Simulation summary

Within r2SCAN, a randomly substituted solid solution of Ti2In0.25Ga0.75N in P63/mmc is found to have a mean atomic volume of 13.2 Å3/atom.